Computed values

| Crystal | Space group | Case | Theory | Remark | Substitution energy [eV] |
|---|---|---|---|---|---|
| AgAl₃ | C2/m | Pb_Al defect (next to 4 Ag and 8 Al), substituted fraction x = 1/27 | PET-OMat-S (machine-learned potential) | - | 1.1 |
| HfZrGe2O8 | I-4 | Bi substituting for Ge (site 2 of 2), 1 in 4 | PBEsol | doubtful: it includes the strain energy of another functional's geometry | 3.4 |
| WMo₃Te₈ | Pm | Se_Te defect (site 1 of 8), substituted fraction x = 1/16 | rev-vdW-DF2 | - | -0.6 |
| Ca₄In₄SbAs₃ | R3m | Si_Sb defect, substituted fraction x = 1/4 | PBEsol | doubtful | 1.2 |
| SiGe₃O₈ | C2 | Al_Si defect, substituted fraction x = 1/4 | MACE-MPA-0 (machine-learned potential) | - | 1.2 |
| K₂SnGeSb₂ | P3m1 | In_Sn defect (site 1 of 2), substituted fraction x = 1/8 | MACE-MPA-0+D3(BJ) (machine-learned potential) | - | 0.5 |
| Mg₄ZrN₄ | P4̄3m | Li_Mg defect (site 2 of 2), substituted fraction x = 1/16 | PBE | - | 0.1 |
| K3Au3Sb2 | R-3m | Zn substituting for Au, 1 in 12 | PET-OMat-S (machine-learned potential) | - | 0.5 |
| Ge₂Si₃C₃Sn₂ | P3m1 | As_Sn defect (3-fold site), substituted fraction x = 1/6 | PBE | - | 1.4 |
| CdHgTe₂ | P3m1 | Ga_Hg defect, substituted fraction x = 1/9 | PBEsol | - | 0.1 |
| GaAlO₃ | R32 | Sn_Al defect, substituted fraction x = 1/8 | WC | doubtful: it includes the strain energy of another functional's geometry | 6.0 |
| ZrTi3Si8 | Cm | Hf substituting for Ti (site 2 of 2), 1 in 6 | PBEsol | - | 0.1 |
| W₄GeSi₇ | Amm2 | Ga_Si defect (site 3 of 5), substituted fraction x = 1/14 | PET-OMat-S (machine-learned potential) | - | 0.6 |
| HfNbCN | P3m1 | S substituting for N, 1 in 9 | SevenNet-l3i5 (machine-learned potential) | - | 1.6 |
| MoSSe | P6̄m2 | P_Se defect, substituted fraction x = 1/8 | r2SCAN+D3(BJ) | - | 1.4 |
| ZrWSe2Te2 | P3m1 | Sb substituting for Zr, 1 in 4 | PBE | doubtful: it includes the strain energy of another functional's geometry | 3.7 |
| SnGeSe₄ | I4̄ | Fe_Sn defect, substituted fraction x = 1/5 | PET-OMat-S (machine-learned potential) | - | 1.2 |
| Pb₄Sn₃S₂Se₅ | C2 | Al_Sn defect (next to 6 Se), substituted fraction x = 1/6 | PBE | doubtful | 0.2 |
| RhO2 | P42/mnm | Cl substituting for O, 1 in 16 | PBE | - | 2.3 |
| SnSi3C4 | P-43m | Ga substituting for Sn, 1 in 4 | PET-OMat-S (machine-learned potential) | - | -0.6 |
| NbC | I4/mmm | P substituting for C, under +1.6% of biaxial strain in the (001) plane, 1 in 16 | PET-OMAD-S (machine-learned potential) | - | 0.6 |
| ZrBeSi | P63/mmc | In substituting for Si, 1 in 8 | WC | - | 2.1 |
| GeSi3 | P-6m2 | B substituting for Si (site 1 of 3), 1 in 24 | LDA | doubtful: it includes the strain energy of another functional's geometry | 0.8 |
| cubic boron arsenide | F4̄3m | P_As defect, substituted fraction x = 1/27 | r2SCAN | - | -0.7 |
| CuTaS₃ | Pnma | Nb_Ta defect, substituted fraction x = 1/8 | PBEsol | - | 0.1 |
| Ga₂AlP₃ | P3m1 | Fe_Ga defect (site 1 of 2), substituted fraction x = 1/8 | PBE | doubtful: it includes the strain energy of another functional's geometry | 1.8 |
| TaHfSe₄ | P6̄m2 | Br_Se defect (next to 3 Hf), substituted fraction x = 1/16 | PBE | doubtful: it includes the strain energy of another functional's geometry | -0.7 |
| stannite-type Cu₂FeGeS₄ | - | Ga_Ge defect, substituted fraction x = 1/4 | r2SCAN | doubtful: it includes the strain energy of another functional's geometry | -0.9 |
| GeSi₂N₄ | R3m | S_N defect (site 4 of 4), substituted fraction x = 1/16 | PBE | doubtful | 3.9 |
| TaNb3N4 | P-6m2 | C substituting for N (next to 3 Nb and 3 Ta), 1 in 16 | PBEsol | - | 1.3 |
| chromium nitride (CrN) | I4/mmm | C_N defect, substituted fraction x = 1/16 | PBEsol | - | 1.5 |
| tricobalt tetrasulfide (Co₃S₄) | I4₁/amd | Al_Co defect (6-fold site), substituted fraction x = 1/12 | r2SCAN | doubtful: the cells may differ in a second way, such as a distortion that only some of them made, so their differences needn't come from the stated change | -1.0 |